DFT results

When NiAl12 (Im-3) is calculated with EAM (force field) (remark: without LO-TO splitting), the highest zone-center phonon frequency is 269 cm⁻¹.